Li<sub>3</sub>Au<sub>2</sub>F<sub>5</sub> (Immm) was studied in PET-MAD-S 1.6 (machine-learned potential) (remark: doubtful: it relaxed to a cell whose proportions differ from the given one's by over 8%), where its volume equals 10.4 Å³/atom.
The (110) surface of roquesite (copper indium disulfide) (3.9 Å thick film) was studied in PBE, where its electron affinity equals 4.05 eV. In the lab, CuInS2 (chalcopyrite, I-42d) shows an electron affinity of 4.04 eV.
Within HSE06@PBE, Ge2SiN4 (P21/m) is found to have a theoretical band gap of 4.11 eV.
Within PBEsol, Bi<sub>2</sub>V<sub>2</sub>O<sub>7</sub>Cl (P1) (large pair separation) is found to have a net spin moment of the cell of 2 μB, a largest spin moment on one atom of 0.618 μB and an interaction energy of the pair (negative for attraction) of -0.408 eV.
Within PBE, In replacing Si (In<sub>Si</sub>) (next to 4 Si) in Si<sub>5</sub>C<sub>3</sub> (P-43m) (1 in every 20 substituted) (remark: doubtful: it includes the strain energy of another functional's geometry) is found to have a substitution energy of 4.19 eV.
A neutral Mo monovacancy (V<sub>Mo</sub>) in TaMoSSe<sub>3</sub> (P3m1) (24-atom supercell, elemental reference states) was studied in PBE+D3(BJ), where its formation energy equals 5.67 eV.
Within WC, a sheet of CrBr3 is found to have a largest spin moment on one atom of 2.735 μB.
Li replacing Zn (Li<sub>Zn</sub>) in B2 CuZn (with 6.25% lithium) was studied in PBEsol, where its density of states within about 0.4 eV of the Fermi level equals 0.259 states/eV per atom.
Within PBEsol, the (010) surface of Ga4PAs3 (Cm) (10.1 Å film) is found to have an ionization potential of 5.04 eV.
Within rev-vdW-DF2, ordered In<sub>0.5</sub>Ga<sub>0.5</sub>S<sub>0.5</sub>Se<sub>0.5</sub> (R3m) is found to have an electron effective mass of 0.11 m_e.
The (100) surface of GeSi<sub>2</sub> (I-4m2) (7.9-Å-thick slab passivated with hydrogen) was studied in PBE, where its electron affinity equals 3.46 eV.
A 2D form of 3R-molybdenum(IV) selenide (5 layers thick) was studied in revTPSS (remark: doubtful), where its electron affinity equals 4.01 eV.
Hf<sub>3</sub>NbN<sub>4</sub> (C2/m) was studied in PET-OMAD-S (machine-learned potential), where its volume equals 11.2 Å³/atom.
Within PBEsol, Pb replacing Al (Pb<sub>Al</sub>) (next to 3 As and 1 P) in ordered AlP<sub>0.5</sub>As<sub>0.5</sub> (R3m) (-1% (0001) biaxial strain ({111} of the parent cubic lattice), 1 out of 14 replaced) is found to have a lattice constant a of 3.902 Å, a lattice constant c of 19.77 Å, a mean distance from the doped site to its 4 nearest neighbours of 2.691 Å and a change in volume per atom of 1.758 %.
Within PBE, the (11-20) surface of B<sub>2</sub>NP (R3m) (4.3 Å thick film) is found to have a work function of 5.52 eV.
A neutral In monovacancy (V<sub>In</sub>) (site 1 of 5) in ordered In<sub>0.625</sub>Al<sub>0.375</sub>P (R3m) (supercell of 48 atoms) was studied in PBEsol (remark: doubtful: the moment doesn't fit the electron count, so bands are partly filled on this k-mesh), where its net spin moment of the cell equals 0.556 μB and its largest spin moment on one atom equals 0.082 μB.